[r2SCAN+rVV10] hydroxylated monoclinic HfO2(-111), with 2.3 terminal OH and 2.3 bridging OH per nm², surface O atom (bonded to 3 Hf, and to Ta of the adsorbate; 1.2 Å below the adsorbate-free surface's top heavy atom) beside intact adsorbed TaF5, coverage 0.76 per nm² (remark: partly dissociated, with a bond stretched by over 18%; a bond of the surface opens): length of the shortest oxygen–hafnium bond = 2.23 Å, longest O-Hf bond distance = 2.35 Å, length of the O-Ta bond to the adsorbed species = 2.03 Å